First-principles data

Pd2Au5Ag2, (001) film, about 8 Å thick (on the ordered crystal's own axes), with Hg for the outermost Au by PBEsol -> work function 4.52 eV
BaAgSbSe3(110) surface (P21/m), 11.3 Å thick film by rev-vdW-DF2 -> conduction band minimum below the vacuum level 3.30 eV
Fe5Ga (C2/m), (100) surface, 6.9 Å film by HSE06 -> calculated band gap Eg 0.00 eV
Ca4Ir4RuAu3 (P2/m) by r2SCAN -> average distance from Au to its 12 nearest neighbors 2.962 angstrom, average distance from Ru to its 12 nearest neighbors 2.918 angstrom
La2FeZnC (P4/mmm), Cd on the Zn site, 1 out of 6 by HISS -> spin polarisation near the Fermi level 13.49 %, net spin magnetic moment per cell 12.44 μB, max. atomic spin moment ms 2.882 μB
Hf2ZrC2N(11-20) surface (P-3m1), 6.5 Å thick film by r2SCAN -> mean density of states in a window of roughly ±0.2 eV centred on EF 0.434 states/eV per atom
Cu2MoWO7 (P-1) by r2SCAN+rVV10 (remark: doubtful: it includes the strain energy of another functional's geometry) -> energy relative to the composition-weighted average of Cu2Mo2O7 and Cu2W2O7 in their P-1 forms -3.673 meV per atom
Ni5SiSe2, neutral Se-site vacancy in a sheet, 32 atoms per supercell, pure elements as reference by PET-OMat-S (machine-learned potential) -> formation energy 2.08 eV
Ta5W2CN6 (P3m1), O on the N site (site 3 of 6), with 16.7% oxygen by r2SCAN -> lattice constant a 2.930 angstrom, unit cell dimension c 20.24 angstrom, mean dopant-site bond length (CN = 6) 2.291 angstrom, relative change in mean atomic volume 0.498 %
Ba4Sn3Ge9 (Cm) by MACE-MPA-0 (machine-learned potential) -> aggregate shear-wave velocity VS 1.773 km/s, Debye temperature (elastic) 196.4 K
Fe5B2 (Cmmm), (100) surface, 5.8 Å film by HSE06 -> calculated band gap Eg 0.00 eV
Y2ScInN4(100) surface (Pmm2), 11.9 Å thick film by r2SCAN+D3(BJ) -> specific surface energy 1.29 J/m^2
Zr4PdAg (P4/mmm), neutral Zr-site vacancy (13-fold site), 24 atoms/cell by r2SCAN+D3(BJ) -> mean density of states in a window of roughly ±0.4 eV centred on EF 0.736 states/eV per atom
TiSbSe4 (C2/m), 2D form, number of layers: 2 by LDA -> work function 5.65 eV
Ba3Sr5Mg (Imm2) by r2SCAN -> volume 53.7 Å³ per atom
Y2NiZn (Fm-3m) by HSE06 -> bulk elastic modulus 73 GPa
Au3In4Sn2 (I-4m2), (100) surface, 9.3 Å film by PBEsol -> specific surface energy 0.65 J/m^2
ZnCuCr4Se8 (F-43m) by HSE06 -> net magnetic moment μ 0.80 μB/atom
URhGa (P-62m) by r2SCAN -> mean density of states in a window of roughly ±0.4 eV centred on EF 1.049 states/eV per atom, spin polarisation near the Fermi level 44.48 %, max. atomic spin moment ms 1.921 μB
TiPt5 (Cmmm) by PET-MAD-S 1.6 (machine-learned potential) -> bulk elastic modulus 209 GPa
In2Al2PSb3 (Pm) by HISS -> calculated largest Eg near the Fermi energy 0.483 eV, calculated E_gap (HOMO-LUMO) 0.483 eV
Hf2TlC (P63/mmc), In substituting for Tl, 1 in 8 by PBEsol -> mean density of states in a window of roughly ±0.4 eV centred on EF 0.265 states/eV per atom
C15 NbCo2 (Fd-3m), Sn on the Co site, 1 out of 16 by HSE06 -> substitution energy E_sub -0.78 eV
LaSb5O12 (R-3m), Bi on the Sb site (6-fold site), 1 out of 10 by r2SCAN -> lattice constant a 7.343 angstrom, unit cell dimension c 16.62 angstrom, mean dopant-site bond length (CN = 6) 2.089 angstrom, relative change in mean atomic volume 1.661 %
FeTaO4 (C2/m) by r2SCAN -> net magnetic moment μ 0.83 μB/atom
Sr3CaZr4N8 (C2/m) by PBEsol -> mean density of states in a window of roughly ±0.4 eV centred on EF 0.206 states/eV per atom
TaMnFeSn(110) surface (F-43m), 12.9 Å thick film by PBEsol (remark: doubtful) -> specific surface energy 2.19 J/m^2
Ga6P5Sb(010) surface (Cm), 11.7 Å thick film by r2SCAN -> calculated direct gap Eg,dir 0.986 eV
CaMn2SnO6 (R3) by BEEF-vdW -> max. atomic spin moment ms 4.371 μB
V3Mo4(100) surface (I4/mmm), 7.6 Å thick film by PBEsol -> mean density of states in a window of roughly ±0.2 eV centred on EF 1.002 states/eV per atom
CuHg2GaTe4 (I-42m), Ag on the Cu site, 1 out of 4 by PBEsol -> substitution energy E_sub 0.01 eV
nickel trialuminide (Pmmm), Zn on the Al site (next to 10 Al and 2 Ni), 1 out of 24 by optB88-vdW (remark: doubtful: it includes the strain energy of another functional's geometry) -> substitution energy E_sub 0.11 eV